DFT results

1. Cs2Cd3N2Se [P6/mmm, no. 191]: GGA-PBE mean atomic volume 37.2 Å3/atom
2. BaCaTi2O6 [P4/mmm]: HSE theoretical band gap E_g 3.22 eV
3. scheelite SrWO4 [I41/a]: GGA-PBE mean atomic volume 15.2 Å3/atom
4. PbZrO3 [Amm2, no. 38]: HSE06@PBE theoretical minimum direct energy gap 3.950 eV